Calculated properties

compound, space group, system, functional, remark, result
(001) ScVO₃ surface, Pnma, "2 O termination above O, from the bulk band edges", r²SCAN+U, -, ionization potential 4.55 eV
(001) V₂CrGe surface, P4₂/mmc, a half layer of Cr termination above V₂Ge, r²SCAN, -, moment within spheres of topmost atoms (Cr) 3.30 μB
Cd₄SeS₃, Pmn2₁, -, r²SCAN+rVV10 with HSE06 band edges, -, p type limit above valence band -0.03 eV; n type limit below conduction band -0.83 eV
GaP, -, "Zr migration by the interstitial mechanism, zinc-blende, charge +1, unpaired electrons: 3", HSE06, "If the spin changes on the way, to 1 unpaired electrons, the barrier in r2SCAN could be as low as 1.49 eV; If the spin changes on the way, to 1 unpaired electrons, the barrier in HSE06 could be as low as 1.59 eV", migration barrier (in all three dimensions) 2.46 eV
(010) Ba₂ZnO₃ surface, C2/c, 2 Ba termination above 2 O, r²SCAN, -, outer atoms move out from slab middle (Ba) -0.12 Å
(11-20) BaTaS₃ surface, P6₃/mmc, a half layer of S termination above BaTaS, r²SCAN, -, tensile surface stress averaged over directions -0.1 N/m
GaS, P-6m2, "sulfur-site fluorine, 2i site at (2/3, 1/3, 0.15)", r²SCAN+rVV10 with HSE06 band edges, -, transition level above valence band (+1/0) 1.18 eV; transition level below conduction band (+1/0) 1.22 eV; transition level above valence band (0/-1) 1.33 eV; transition level below conduction band (0/-1) 1.07 eV
zinc-blende ZnS, -, "tin hopping between interstitial positions, +2 charge state", RPA+ on r²SCAN's orbitals, "In r2SCAN a form with the displaced host atom further from the guest, or the host further rearranged, lies up to 0.2 eV below the lowest compact form; this method missed its lab check", migration barrier (in all three dimensions) 0.42 eV
ZnSe2O5, C2/c, "(110) surface, ending in Se over O", r²SCAN, -, tensile surface stress averaged over directions 1.0 N/m
(001) AgOF surface, P-1, "a half layer of O termination above a half layer of O and Ag, from the bulk band edges", HSE06, -, electron affinity 4.20 eV
GaAlP₂, R3m, gallium-site chromium, r²SCAN with HSE06 band edges, -, unpaired electrons (charge +1) 2; unpaired electrons (charge 0) 3; unpaired electrons (charge -1) 4; unpaired electrons (charge -2) 5
(010) Ba₄Ru₃O₁₀ surface, Cmce, "O termination above Ba and RuO, from the bulk band edges", HSE06, -, electron affinity 1.65 eV